{"formula": "Tl4HgCd3Cl4", "sg": "#121", "xc": "DFT (LDA)", "electronic DOS in a window of about ±0.4 eV centered on the Fermi energy [states/eV per atom]": 0.100}
{"formula": "Al3Rh2Ta", "sg": "#123", "xc": "DFT (PBEsol)", "electronic DOS in a window of about ±0.2 eV centered on the Fermi energy [states/eV per atom]": 0.355, "isotropic shear modulus μ (Hill approximation) [GPa]": 98.09, "isotropic Young's modulus in the Voigt–Reuss–Hill (VRH) scheme [GPa]": 251.2, "c11 [GPa]": 331.9, "c12 [GPa]": 118.2, "c13 [GPa]": 142.7}
{"formula": "GaMg3La4", "sg": "#166", "xc": "DFT (LDA)", "electronic DOS in a window of about ±0.2 eV centered on the Fermi energy [states/eV per atom]": 0.953}
{"formula": "Zn2RuGe", "sg": "#194", "xc": "hybrid DFT (HSE06)", "incompressibility [GPa]": 135}
{"formula": "Lu4Sr3O9", "sg": "#146", "xc": "DFT (r2SCAN)", "mean atomic volume [Å^3/atom]": 15.3}
{"formula": "Zr6ZnMgO2", "sg": "#225", "xc": "DFT (PBEsol)", "mean atomic volume [Å^3/atom]": 17.3}
{"formula": "PbGeSTe", "sg": "Cm", "xc": "SevenNet-0 (machine-learned potential)", "remark": "doubtful: it relaxed to a cell whose proportions differ from the given one's by over 8%; without LO-TO splitting", "highest Γ-point phonon frequency [cm⁻¹]": 251}
{"formula": "CoN", "sg": "F-43m", "xc": "hybrid DFT (HSE06)", "mean atomic volume [Å^3/atom]": 9.2}
{"formula": "AgTiHf2", "sg": "#123", "xc": "DFT (PBEsol)", "c13 [GPa]": 108.1, "c33 [GPa]": 158.8, "c44 [GPa]": 76.65, "intraband plasma frequency ωp (isotropic average) [eV]": 3.337, "Drude ħω_p (ab-plane component) [eV]": 3.688, "free-carrier plasma energy in the c direction [eV]": 2.494}
{"formula": "AlRuSr2O6", "sg": "#225", "case": "(001) in-plane biaxial strain of +1.5%", "xc": "HSE12s", "remark": "not the ground state", "computed energy band gap [eV]": 2.31}
{"formula": "MoNa2Br6", "sg": "#148", "xc": "rVV10", "incompressibility [GPa]": 18}
{"formula": "SnGaCo2Fe8", "sg": "#139", "xc": "TM", "net magnetization [μ_B/atom]": 1.89}